Calculated properties

When a Sr substitutional on La in CaLa₂CoBi in P2/m (1 in 12) is calculated with HSE12s, the electronic DOS in a window of about ±0.4 eV centered on the Fermi energy is 0.492 states/eV per atom.

We ran r2SCAN meta-GGA on a neutral Ga monovacancy (next to 8 Ga and 4 Hf) in HfZrGa₆ in P4/mmm (32-atom cell, from the pure elements) and found that its formation energy E_f is 0.05 eV.

When a Cs₂VF₄(001) slab in I4/mmm (7.3 Å film) is calculated with PET-OMat-S (machine-learned potential) (remark: not the ground state), the surface energy γ is 0.07 J m⁻².

We ran r2SCAN+D3(BJ)+SOC on a CdHg₂S₃(010) slab in Cc (6.2 Å film) (remark: doubtful: it includes the strain energy of another functional's geometry) and found that its surface energy γ is 0.49 J m⁻².

When a Mn substitutional on Ta in TaCo₂Cu in Fm-3m (1 in 8) is calculated with MACE-MPA-0 (machine-learned potential), the substitution energy is 1.14 eV.

We ran DFT (PBEsol) on a Fe₃Co₂Pt₄Ni(110) slab in Pmm2 (4.3 Å film) and found that its surface energy γ is 2.08 J m⁻².

We ran r2SCAN meta-GGA on a Sn₂SbSe₄(100) slab in Fdd2 (3.5 Å film) (remark: doubtful) and found that its workfunction is 5.28 eV.

When a Cr₄ZnC₂P(11-20) slab in P-6m2 (4.3 Å film) is calculated with r2SCAN meta-GGA, the total magnetic moment per atom is 0.39 μB per atom.

We ran DFT (PBEsol) on In2Al5GaB2P10 in Cm and found that its atomic volume is 19.6 Å3/atom.

When C11b HfPd₂ is calculated with WC, the electronic DOS in a window of about ±0.4 eV centered on the Fermi energy is 0.551 states/eV per atom.

When MgAgInSe2S in Cm is calculated with r2SCAN meta-GGA, the density is 4.620 g/cc, the average nearest-neighbor distance is 2.522 Å, the unit cell dimension a is 13.89 Å, the b lattice parameter is 4.158 Å, the cell parameter along the c axis is 5.998 Å and the lattice angle β of the conventional cell is 115.0 °.

When V₄Co₄Si₃Ge in P-43m is calculated with SevenNet-l3i5 (machine-learned potential), the compression modulus is 209 GPa.

When a neutral Ru monovacancy (next to 6 Hf and 2 Zr) in Hf₃ZrRu₄ in Pmmm (32-atom cell, from the pure elements) is calculated with r2SCAN meta-GGA, the formation energy E_f is 2.45 eV.

When a Ge substitutional on Al (site 4 of 6) in IrPtNi₄Al₆ in P1 (1 in 18) is calculated with PET-OMAD-S (machine-learned potential), the substitution energy is 1.35 eV.

We ran HSE12 on a CaYPt₄In₂(11-20) slab in P-6m2 (6.8 Å film) (remark: doubtful: it includes the strain energy of another functional's geometry) and found that its surface energy γ is 1.17 J m⁻².

We ran DFT (PBEsol) on a neutral In-on-As antisite (site 1 of 5) in In₂Ga₂BAs₅ in Cm (50-atom cell, from the pure elements) and found that its formation energy E_f is 1.32 eV.

When Mg2Pt4AlGa3 in Fmm2 is calculated with DFT (PBEsol), the formation enthalpy is -0.72 eV atom⁻¹.

When Ru₂Co₃Cu₅ in P-6m2 is calculated with OFR2, the electronic DOS in a window of about ±0.4 eV centered on the Fermi energy is 0.761 states/eV per atom, the spin polarization around the Fermi energy is -11.93 % and the maximum local spin moment is 1.443 μB.

When a neutral Sc monovacancy (13-fold site) in Sc₈Te in P-62m (27-atom cell) is calculated with r2SCAN+SOC, the electronic DOS in a window of about ±0.4 eV centered on the Fermi energy is 1.149 states/eV per atom.

When the neutral F self-interstitial in AgTeF₆ in Fm-3m (32-atom cell, from the pure elements) is calculated with HSE06 hybrid DFT (remark: doubtful: it includes the strain energy of another functional's geometry), the formation energy E_f is 0.52 eV.

When a Ca₂AgCu₂(010) slab in C2/c (8.4 Å film) is calculated with HSEsol, the workfunction is 3.14 eV.

When Ag4CuIn in P4/mmm is calculated with HSE06 hybrid DFT, the calculated E_g is 0.00 eV.

We ran DFT (PBEsol) on an Ir₄Rh(110) slab in I4/m (4.3 Å film) and found that its surface energy γ is 3.63 J m⁻².

When the (101) surface of CuAlSe2 in P42/m (16.7 Å film) is calculated with DFT-LDA, the IP is 5.78 eV.